Calculated properties

## HfNiRu₂B (space group P4/mmm)
r2SCAN results
plasma frequency: 3.01 eV
rms Fermi velocity: 4.45 ×10⁵ m/s
resistivity times mean free path: 26.0 ×10⁻¹⁶ Ω m²
lowest plasma frequency: 1.84 eV
highest plasma frequency: 3.45 eV
resistivity times mean free path along best axis: 20.2 ×10⁻¹⁶ Ω m²